First-principles data

[transition-state theory on rev-vdW-DF2//r²SCAN+rVV10] methylated amorphous SiO2 with 2.8 × 10¹⁴ Si-CH3/cm² and 1.4 × 10¹⁴ OH/cm² (SiOCH model), 1,3-diisopropylimidazol-2-ylidene adsorbed, 1.45 nm² cell, gas at 10 Pa (remark: not checked against measurements; one patch of a glass that a learned potential made; the slab may have a lower form): log10 of the equilibrium fractional coverage by the intact molecule at 250 °C, ignoring reactions = -7.4